Relaxed structures from a DFT study of Co substituting for Al at the coincidence interface of RuAl(110) with N-terminated TiN(111)

They can include metastable forms and reference structures, such as a clean host or a free molecule. Learned potentials proposed many of the starting structures, and made any amorphous part.

A slab (Al77CoN84Ru78Ti63, net moment 7.9 μB), relaxed in r2SCAN with the first 68 atoms held:
303
Lattice="-2.9827 8.4365 0 -17.8964 -4.2182 0 0 0 32.23" pbc="T T F"
Ti -1.321 0.802 12.336
Ti -6.276 -0.769 12.412
Ti -9.238 -0.168 12.442
Ti -15.205 1.019 12.412
Ti -4.257 1.421 12.355
Ti -18.213 1.636 12.414
Ti -8.235 4.855 12.425
Ti -11.225 5.445 12.398
Ti -3.301 6.458 12.401
Ti -11.24 -2.417 12.469
Ti -17.233 -1.185 12.519
Ti -12.188 0.432 12.473
Ti -7.21 2.055 12.483
Ti -10.185 2.658 12.524
Ti -13.209 3.204 12.53
Ti -16.2 3.789 12.487
Ti -5.223 4.242 12.515
Ti -19.212 4.401 12.464
Ti -6.272 7.06 12.455
Ti -14.247 -1.791 12.582
Ti -2.273 3.633 12.556
N -3.921 3.05 13.396
N -17.866 3.3 13.392
N -6.909 3.782 13.394
N -1.998 5.39 13.387
N -2.969 8.17 13.4
N -2.942 0.342 13.499
N -0.981 2.365 13.473
N -14.887 2.618 13.476
N -9.933 4.431 13.505
N -4.916 5.973 13.455
N -12.853 -2.908 13.636
N -15.898 -2.361 13.563
N -10.828 -0.698 13.597
N -16.986 0.495 13.564
N -5.899 0.877 13.577
N -8.864 1.602 13.601
N -11.845 2.06 13.577
N -12.892 4.904 13.593
N -7.933 -1.406 13.687
N -13.88 -0.031 13.684
N -7.905 6.545 13.69
Ru -12.301 -0.96 15.003
Ru -15.267 -0.964 15.062
Ru -9.402 -0.799 15.101
Ru -6.415 -0.804 15.058
Al -1.974 1.276 15.077
Ru -9.4 3.31 15.141
Ru -12.399 3.364 15.148
Al -10.833 5.459 15.139
Al -16.813 -3.007 15.232
Ru -18.279 -0.886 15.155
Al -13.861 1.266 15.199
Al -10.934 1.277 15.225
Ru -6.46 3.392 15.242
Ru -6.472 7.604 15.171
Al -13.825 -3.034 15.338
Al -16.813 1.253 15.299
Al -7.927 1.266 15.298
Al -4.974 1.277 15.258
Ru -18.278 3.332 15.291
Ru -3.528 3.348 15.3
Ru -15.349 3.351 15.258
Al -13.794 5.417 15.286
Al -1.943 5.439 15.27
Al -7.901 5.463 15.307
Al -4.966 5.511 15.307
Ru -3.383 7.598 15.253
N -15.862 -2.291 6.54
N -7.933 -1.292 6.541
N -2.956 0.321 6.5
N -16.857 0.519 6.537
N -5.948 0.921 6.52
N -8.925 1.519 6.549
N -0.954 2.533 6.512
N -3.948 3.134 6.51
N -17.85 3.335 6.534
N -6.937 3.728 6.522
N -9.92 4.326 6.541
N -1.95 5.341 6.513
N -4.942 5.941 6.506
N -7.933 6.54 6.517
N -2.943 8.158 6.505
N -12.888 -2.898 6.559
N -10.907 -0.689 6.56
N -13.879 -0.087 6.559
N -11.898 2.117 6.563
N -14.872 2.725 6.558
N -12.898 4.932 6.558
Ti -2.617 2.022 7.247
Ti -4.607 7.643 7.236
Ti -14.542 -3.407 7.305
Ti -17.524 -2.799 7.264
Ti -9.581 -1.805 7.302
Ti -12.555 -1.201 7.317
Ti -15.535 -0.594 7.299
Ti -4.616 -0.192 7.251
Ti -18.522 0.012 7.269
Ti -7.596 0.407 7.294
Ti -10.57 1.007 7.322
Ti -13.548 1.609 7.317
Ti -16.531 2.217 7.289
Ti -5.604 2.622 7.268
Ti -19.515 2.822 7.255
Ti -8.588 3.219 7.293
Ti -11.57 3.818 7.308
Ti -14.55 4.423 7.316
Ti -3.614 4.832 7.263
Ti -6.6 5.428 7.264
Ti -9.584 6.028 7.278
N -17.191 -1.181 8.83
N -6.275 -0.77 8.814
N -9.256 -0.168 8.844
N -1.297 0.831 8.791
N -4.285 1.434 8.797
N -18.181 1.627 8.824
N -7.264 2.037 8.829
N -2.278 3.647 8.799
N -16.194 3.843 8.845
N -5.276 4.248 8.796
N -19.182 4.446 8.815
N -8.261 4.843 8.814
N -11.241 5.444 8.837
N -3.276 6.45 8.796
N -6.273 7.054 8.795
N -11.236 -2.387 8.858
N -14.208 -1.79 8.858
N -12.23 0.421 8.86
N -15.201 1.017 8.852
N -10.243 2.635 8.852
N -13.215 3.235 8.858
Ti -2.968 0.286 9.872
Ti -16.839 0.49 9.936
Ti -5.959 0.901 9.931
Ti -0.97 2.51 9.912
Ti -3.957 3.105 9.932
Ti -17.835 3.295 9.937
Ti -9.91 4.327 9.944
Ti -1.953 5.313 9.922
Ti -4.971 5.923 9.925
Ti -7.962 6.53 9.937
Ti -2.923 8.119 9.873
Ti -12.879 -2.907 9.996
Ti -15.857 -2.312 9.977
Ti -7.938 -1.311 9.962
Ti -10.869 -0.714 9.984
Ti -13.839 -0.125 9.979
Ti -8.911 1.514 9.996
Ti -11.892 2.108 9.993
Ti -14.867 2.703 9.969
Ti -6.926 3.719 9.95
Ti -12.897 4.932 9.97
N -17.523 -2.855 11.131
N -2.616 1.968 11.119
N -19.529 2.787 11.119
N -3.614 4.775 11.132
N -6.596 5.405 11.148
N -4.628 7.589 11.108
N -9.574 -1.838 11.206
N -12.56 -1.253 11.249
N -15.541 -0.674 11.23
N -4.615 -0.252 11.157
N -18.524 -0.066 11.171
N -7.584 0.371 11.21
N -10.566 0.978 11.226
N -13.549 1.544 11.21
N -16.536 2.159 11.172
N -5.601 2.583 11.156
N -8.591 3.196 11.188
N -11.568 3.767 11.205
N -14.531 4.357 11.218
N -17.51 4.994 11.195
N -9.571 6.003 11.164
Ru -15.32 1.201 17.249
Ru -12.37 1.203 17.226
Ru -0.472 1.228 17.236
Ru -9.418 5.466 17.227
Ru -15.368 -2.993 17.285
Al -16.831 -0.888 17.312
Al -13.864 -0.892 17.311
Al -10.89 -0.876 17.331
Al -7.873 -0.868 17.346
Al -4.925 -0.862 17.341
Ru -18.329 1.23 17.276
Ru -9.406 1.205 17.277
Ru -6.417 1.232 17.292
Ru -3.415 1.258 17.252
Al -13.822 3.342 17.316
Al -10.877 3.335 17.276
Al -7.935 3.34 17.343
Al -1.894 3.349 17.335
Ru -3.437 5.449 17.286
Ru -15.323 5.469 17.298
Ru -12.341 5.483 17.252
Ru -6.436 5.462 17.319
Al -4.967 7.564 17.328
Al -19.859 3.337 17.374
Al -16.819 3.34 17.387
Al -4.947 3.352 17.417
Al -16.868 -2.988 19.391
Al -13.865 -2.989 19.407
Ru -18.334 -0.878 19.417
Ru -15.356 -0.879 19.405
Ru -12.373 -0.877 19.414
Ru -9.389 -0.879 19.427
Ru -6.405 -0.87 19.427
Al -16.838 1.235 19.391
Al -13.853 1.231 19.394
Al -10.888 1.229 19.394
Al -7.909 1.231 19.416
Al -4.907 1.241 19.409
Al -1.936 1.235 19.394
Ru -18.344 3.345 19.434
Ru -15.335 3.342 19.419
Ru -12.36 3.339 19.39
Ru -9.404 3.34 19.403
Ru -3.415 3.341 19.441
Al -13.841 5.45 19.411
Al -4.924 5.448 19.422
Al -10.874 5.453 19.4
Al -7.924 5.452 19.406
Al -1.937 5.455 19.41
Ru -6.413 7.566 19.43
Ru -3.444 7.564 19.431
Ru -6.431 3.337 19.451
Ru -15.363 -2.985 21.521
Al -16.842 -0.875 21.525
Al -13.866 -0.876 21.518
Al -10.884 -0.883 21.523
Al -7.901 -0.877 21.532
Al -4.919 -0.87 21.538
Ru -18.339 1.23 21.52
Ru -15.358 1.24 21.514
Ru -12.364 1.238 21.518
Ru -9.394 1.228 21.526
Ru -6.412 1.235 21.538
Ru -3.423 1.238 21.536
Ru -0.444 1.232 21.53
Al -19.829 3.34 21.533
Al -16.848 3.34 21.516
Al -13.851 3.339 21.522
Al -10.878 3.342 21.516
Al -7.925 3.341 21.539
Al -4.919 3.343 21.535
Al -1.927 3.343 21.535
Ru -15.36 5.44 21.521
Ru -12.363 5.44 21.522
Ru -9.389 5.457 21.529
Ru -6.418 5.451 21.538
Ru -3.428 5.451 21.538
Al -4.922 7.561 21.539
Al -16.837 -2.992 23.637
Al -13.876 -2.984 23.609
Ru -18.332 -0.884 23.626
Ru -15.353 -0.874 23.626
Ru -12.375 -0.879 23.629
Ru -9.395 -0.881 23.633
Ru -6.415 -0.866 23.633
Al -19.819 1.231 23.637
Al -16.854 1.224 23.606
Al -13.862 1.219 23.576
Al -10.875 1.229 23.617
Al -7.915 1.24 23.642
Al -4.92 1.238 23.643
Al -1.93 1.229 23.643
Ru -18.317 3.336 23.629
Ru -9.416 3.345 23.636
Ru -6.42 3.345 23.626
Ru -3.424 3.343 23.628
Al -13.866 5.463 23.579
Al -10.872 5.459 23.617
Al -7.913 5.453 23.648
Al -4.921 5.452 23.645
Ru -6.412 7.563 23.631
Ru -3.418 7.557 23.625
Ru -15.342 3.339 23.666
Ru -12.385 3.343 23.67
Ru -18.327 -2.991 25.733
Ru -15.329 -2.999 25.733
Al -16.832 -0.892 25.712
Al -13.861 -0.89 25.707
Al -10.893 -0.861 25.709
Al -7.915 -0.859 25.718
Al -4.926 -0.876 25.716
Ru -18.303 1.228 25.73
Ru -9.422 1.244 25.741
Ru -6.419 1.238 25.734
Ru -3.425 1.233 25.732
Ru -15.322 1.252 25.688
Ru -12.413 1.259 25.694
Al -19.82 3.332 25.707
Co -13.866 3.344 25.696
Al -7.912 3.349 25.712
Al -4.922 3.344 25.707
Al -1.923 3.34 25.711
Ru -15.322 5.425 25.691
Ru -12.41 5.437 25.695
Ru -3.416 5.445 25.731
Ru -9.428 5.456 25.741
Ru -6.417 5.452 25.737
Al -4.912 7.556 25.708
Al -16.838 3.338 25.752
Al -10.895 3.347 25.758
